First-principles data

| Compound | Symmetry | Case | Functional | Remark | Result | lab value |
|---|---|---|---|---|---|---|
| 2H-copper scandium oxide | - | (11-20) facet, 8.1 Å film | DFT (PBE) | - | E_vac − E_VBM 4.26 eV | - |
| TiSnO4 | I-4m2 | indium replacing tin, 1 in 5 | MACE-MPA-0+D3(BJ) (machine-learned potential) | - | substitutional energy 1.53 eV | - |
| zirconium titanate | Pnc2 | - | DFT (PBEsol) | - | lattice parameter along the a axis 5.005 Å; b-axis lattice constant 4.811 Å; lattice constant c 5.594 Å | - |
| Ag2AlGaO4 | P2/m | - | WC | - | mixing enthalpy with respect to R-3m AgGaO2 and R-3m AgAlO2 5.976 meV atom⁻¹ | - |
| zinc-blende SiGe | F-43m | (110) surface, 9.9 Å film, hydrogen-capped | HSEsol | - | EA 3.30 eV | - |
| La3AgGeS7 | P63 | - | PET-MAD-S 1.6+D3(BJ) (machine-learned potential) | - | V/N 22.7 Å³ per atom | - |
| GaBNP | Pmn21 | manganese replacing boron, 1 in 8 | MS2 | - | total spin moment m_s of the cell 2 μB; largest atomic spin magnetic moment 1.793 μB | - |
| Al3InSb4 | P-43m | neutral Al-on-Sb antisite, 32-atom cell | DFT (PBE) | doubtful | total spin moment m_s of the cell 0.167 μB; largest atomic spin magnetic moment 0.007 μB | - |
| Zr2SiGeO8 | I-4 | neutral interstitial oxygen, 24-atom cell, from the pure elements | MACE-MPA-0 (machine-learned potential) | - | E_f 2.22 eV | - |
| MgSn2O3 | P21/m | (010) surface, 4.0 Å film | DFT (PBE) | - | average nearest-neighbor distance 2.094 Å; geometric slab thickness excluding atomic radii 2.363 Å; smallest interatomic separation 2.048 Å | - |
| L12 PtFe3 | - | - | DFT (PBE) | - | calculated energy gap 0.00 eV | - |
| SnGe3 | P-4m2 | neutral missing germanium atom (next to 2 Ge and 2 Sn), 32-atom cell | DFT-LDA | - | density of states within about 0.4 eV of the Fermi energy 0.224 states/eV per atom | - |
| GaAl3O6 | R3 | neutral O vacancy (site 1 of 2), 40-atom cell, from the pure elements | PBE+D3 | doubtful: it includes the strain energy of another functional's geometry | E_f 5.43 eV | - |
| Ga5P2Sb3 | Imm2 | - | PET-MAD-S 1.6 (machine-learned potential) | - | B_0 58 GPa | - |
| alpha-zirconium nitride iodide | - | 2D sheet, 1 layer | CHGNet 0.3.0+D3(BJ) (machine-learned potential) | - | cleavage energy 0.29 J/m^2 | - |
| W2NiCuAl4 | P4/mmm | - | MACE-MPA-0 (machine-learned potential) | - | heat of formation -0.05 eV per atom | - |
| Ga4AlAs4Sb | Cm | (010) surface, 8.1 Å film | PET-OMAD-S (machine-learned potential) | - | surface formation energy 0.62 J/m^2 | - |
| BST50 | I4mm | - | PW91 | - | heat of formation -3.29 eV per atom | - |
| Bi2Sb2SeTe5 | - | neutral antisite tellurium on the antimony sublattice (next to 6 Te) in a sheet, 20-atom cell | hybrid DFT (HSE06) | doubtful | total spin moment m_s of the cell 0.000 μB; largest atomic spin magnetic moment 0.000 μB | - |
| Bi5SbSe9 | - | 2D sheet | DFT (PBEsol) | - | EA 5.09 eV | - |
| CrP | - | (100) film, about 8 Å thick, with Sb for the outermost P | DFT (PBE) | - | E_vac − E_F 4.44 eV | - |
| Ir4Pt2NiPdSi8 | Cm | - | DFT (PBEsol) | - | heat of formation -0.74 eV per atom | - |
| 3C-silicon carbide | F-43m | (110) facet, 4.6 Å film, hydrogen-capped | DFT (PBEsol) | - | calculated lowest direct band-gap energy E_dir 2.909 eV | bulk SiC (3C, F-43m): smallest direct gap 6.0 eV (298 K) |
| Cd2PI | P3m1 | - | DFT (PBEsol) | - | V/N 31.0 Å³ per atom | - |
| Cu2Sb-type MnAlGe | P4/nmm | (100) surface, 9.6 Å film | DFT (r2SCAN) | - | density of states within about 0.2 eV of the Fermi energy 0.391 states/eV per atom; spin polarisation near the Fermi level -29.29 %; largest atomic spin magnetic moment 3.220 μB | - |
| Cr2Si2TeS5 | - | 2D sheet | DFT-LDA | not the ground state; doubtful | EA 4.70 eV | - |
| Al3Sn | I4/mmm | neutral missing aluminum atom (site 2 of 2), 32-atom cell | DFT (PBEsol) | doubtful | density of states within about 0.4 eV of the Fermi energy 0.486 states/eV per atom | - |
| Cu2Cd Laves phase | P63/mmc | - | optB88-vdW | - | density of states within about 0.4 eV of the Fermi energy 0.338 states/eV per atom | - |
| Cu3Au-type La3In | - | (111) facet, 14.7 Å film | DFT (PBEsol) | - | density of states within about 0.2 eV of the Fermi energy 1.296 states/eV per atom | - |
| TiNbO4 | Cmmm | (010) facet, 10.1 Å film | DFT (PBEsol) | - | average nearest-neighbor distance 1.931 Å; geometric slab thickness excluding atomic radii 9.332 Å; smallest interatomic separation 1.822 Å | - |
| MoSeTe | Pm | - | PBE+D3(BJ) | - | lattice parameter along the a axis 5.847 Å; b-axis lattice constant 3.382 Å; lattice constant c 6.936 Å; crystallographic density D_x 7.561 g/cm^3; average nearest-neighbor distance 2.589 Å; interaxial angle β in the conventional cell 104.4 deg | - |
| MgAg | R-3m | (10-10) facet, 4.3 Å film | PET-OMAD-S (machine-learned potential) | - | surface formation energy 0.89 J/m^2 | - |